Calculated properties

PET-MAD-S 1.6 (machine-learned potential) gives RuAl<sub>2</sub> (space group Fddd, no. 70) (ε_[100] = -2%, uniaxial) an energy relative to the unstrained cell of 5.725 meV/atom and a uniaxial stress, positive in tension of -6.880 GPa.
r2SCAN+D3(BJ) predicts that Se (space group P3<sub>1</sub>21, no. 152) (-1.5% (0001) biaxial strain) has an energy relative to the unstrained cell of 1.635 meV/atom and a mean in-plane stress, positive in tension of -0.342 GPa.
GFN1-xTB (tight binding) gives CuAu-ordered Ga2PAs (space group P-4m2) (-3% biaxial strain in the (001) plane, other dimensions held) an energy relative to the unstrained cell of 19.58 meV/atom and a mean in-plane stress, positive in tension of -4.870 GPa.
PET-OMat-S (machine-learned potential) gives TaV<sub>3</sub>O<sub>8</sub> (space group Cmmm, no. 65) (+1.6% (100) biaxial strain) an energy relative to the unstrained cell of 9.162 meV/atom and a mean in-plane stress, positive in tension of 8.214 GPa.
PET-OMat-S (machine-learned potential) gives In<sub>4</sub>PAs<sub>2</sub>Sb (space group R3m, no. 160) (-2.25% (0001) biaxial strain) an energy relative to the unstrained cell of 9.243 meV/atom and a mean in-plane stress, positive in tension of -2.230 GPa.
MACE-MPA-0 (machine-learned potential) predicts that ScPb<sub>2</sub>TaO<sub>6</sub> (space group Pmm2, no. 25) (+0.5% (001) biaxial strain) has an energy relative to the unstrained cell of 0.485 meV/atom and a mean in-plane stress, positive in tension of 1.088 GPa.
PET-OMAD-S (machine-learned potential) gives HfZrO4 (space group P-4m2) (-1.2% biaxial strain in the (001) plane) an energy relative to the unstrained cell of 5.585 meV/atom and a mean in-plane stress, positive in tension of -6.924 GPa.
WC gives BeGa<sub>2</sub>O<sub>4</sub> (space group P2<sub>1</sub>/m, no. 11) ((001) biaxial strain, ε<sub>∥</sub> = +3.6%, ε<sub>⊥</sub> = 0) an energy relative to the unstrained cell of 27.61 meV/atom and a mean in-plane stress, positive in tension of 9.900 GPa.
DFT-PBEsol predicts that CuZrWO<sub>6</sub> (space group P4<sub>2</sub>nm, no. 102) (-1% (110) biaxial strain) (remark: doubtful) has an energy relative to the unstrained cell of 3.283 meV/atom.
PBE+D3 predicts that stannite-type Cu<sub>2</sub>ZnSnSe<sub>4</sub> (-1.5% (100) biaxial strain) has an energy relative to the unstrained cell of 2.144 meV/atom and a mean in-plane stress, positive in tension of -1.068 GPa.
MACE-MPA-0 (machine-learned potential) gives Li<sub>2</sub>TaNbO<sub>6</sub> (space group R3, no. 146) (ε_[0001] = +3.6%, uniaxial) an energy relative to the unstrained cell of 8.356 meV/atom and a uniaxial stress, positive in tension of 7.007 GPa.
MACE-MPA-0 (machine-learned potential) predicts that Al<sub>2</sub>NP (space group R3m, no. 160) (-3% uniaxial deformation along [1-100], cell otherwise fixed) has an energy relative to the unstrained cell of 7.476 meV/atom and a uniaxial stress, positive in tension of -5.293 GPa.
SevenNet-l3i5 (machine-learned potential) predicts that InGaPSb (space group R3m, no. 160) (+4.5% [0001]/[1-100] shear strain) has an energy relative to the unstrained cell of 3.460 meV/atom and a shear stress of 0.867 GPa.
r2SCAN+rVV10 gives Mg<sub>3</sub>GaAlO<sub>6</sub> (space group R3m, no. 160) (+1.5% uniaxial deformation along [0001], cell otherwise fixed) an energy relative to the unstrained cell of 2.006 meV/atom and a uniaxial stress, positive in tension of 3.990 GPa.
DFT-PBE predicts that cubic Rb<sub>3</sub>Bi (ε_[111] = +0.75%, uniaxial) has an energy relative to the unstrained cell of 0.165 meV/atom and a uniaxial stress, positive in tension of 0.148 GPa.
DFT-r2SCAN gives ScTe (space group P6<sub>3</sub>/mmc, no. 194) (ε_[0001] = +3%, uniaxial) an energy relative to the unstrained cell of 3.828 meV/atom and a uniaxial stress, positive in tension of 1.690 GPa.
PBE+D3(BJ) gives CdI2-type HfSe<sub>2</sub> (+1.5% [11-20]/[0001] shear strain) an energy relative to the unstrained cell of 0.243 meV/atom and a shear stress of 0.219 GPa.
r2SCAN+rVV10 gives a nanosheet of InTe (ε<sub>biax</sub> = +2% in plane) an energy relative to the unstrained cell of 5.847 meV/atom and a mean in-plane stress, positive in tension of 1.153 N/m.
SevenNet-0 (machine-learned potential) predicts that TaV<sub>2</sub>MoSe<sub>6</sub> (space group R3, no. 146) ((0001) biaxial strain, ε<sub>∥</sub> = +2.25%, ε<sub>⊥</sub> = 0) has an energy relative to the unstrained cell of 8.331 meV/atom and a mean in-plane stress, positive in tension of 2.666 GPa.
DFT-PBE predicts that SnWO<sub>5</sub> (space group Pmc2<sub>1</sub>, no. 26) (+1.6% (100) biaxial strain) has an energy relative to the unstrained cell of -0.108 meV/atom and a mean in-plane stress, positive in tension of 0.295 GPa.
DFT-PBE predicts that ordered GeS<sub>0.5</sub>Te<sub>0.5</sub> (space group R3m, no. 160) (+0.5% (10-10) biaxial strain) has an energy relative to the unstrained cell of 0.216 meV/atom and a mean in-plane stress, positive in tension of 0.276 GPa.
DFT-PBEsol predicts that GeSi2O6 (space group C222) (-0.8% uniaxial strain along [001]) has an energy relative to the unstrained cell of 0.232 meV/atom and a uniaxial stress, positive in tension of -0.580 GPa.
SevenNet-l3i5 (machine-learned potential) gives ordered FeSe<sub>0.5</sub>Te<sub>0.5</sub> (space group P-6m2, no. 187) (ε_[1-100] = -3%, uniaxial) an energy relative to the unstrained cell of 5.183 meV/atom and a uniaxial stress, positive in tension of -3.248 GPa.
PET-OMat-S (machine-learned potential) predicts that Sr<sub>2</sub>AlTaO<sub>6</sub> (space group P4/mmm, no. 123) (+0.75% (110) biaxial strain) has an energy relative to the unstrained cell of 1.392 meV/atom and a mean in-plane stress, positive in tension of 2.388 GPa.
DFT-PBE predicts that ordered Mg<sub>0.5</sub>Zn<sub>0.5</sub>O (space group Cm, no. 8) (+3% [100]/[010] shear strain) has an energy relative to the unstrained cell of 1.490 meV/atom and a shear stress of 1.300 GPa.
DFT-PBEsol gives Zr<sub>4</sub>CAs<sub>4</sub> (space group I4/mmm, no. 139) (+1.5% (001) biaxial strain) an energy relative to the unstrained cell of 4.524 meV/atom and a mean in-plane stress, positive in tension of 1.919 GPa.
DFT-PBE gives Pb<sub>2</sub>AlNbO<sub>6</sub> (space group P4/mmm, no. 123) (-1% (001) biaxial strain) an energy relative to the unstrained cell of 2.743 meV/atom and a mean in-plane stress, positive in tension of -3.308 GPa.
PBE+D3(BJ) predicts that WMoSe4 (space group Pmma) (+3% biaxial strain in the (100) plane) has an energy relative to the unstrained cell of 23.27 meV/atom and a mean in-plane stress, positive in tension of 6.083 GPa.
EAM (force field) predicts that W2Mo (space group Fmmm) (+1.5% uniaxial strain along [100]) has an energy relative to the unstrained cell of 4.240 meV/atom and a uniaxial stress, positive in tension of 5.668 GPa.
EAM (force field) gives L12 AgPt<sub>3</sub> (ε_[001] = -3%, uniaxial) an energy relative to the unstrained cell of 5.677 meV/atom and a uniaxial stress, positive in tension of -3.903 GPa.
GFN1-xTB (tight binding) predicts that InGaAlP<sub>3</sub> (space group Cm, no. 8) (ε_[010] = -4.5%, uniaxial) has an energy relative to the unstrained cell of 14.69 meV/atom and a uniaxial stress, positive in tension of -4.644 GPa.
DFT (LDA) predicts that InAl<sub>2</sub>N<sub>3</sub> (space group P3m1, no. 156) (ε_[11-20] = +3%, uniaxial) (remark: doubtful: it includes the strain energy of another functional's geometry) has an energy relative to the unstrained cell of 14.52 meV/atom.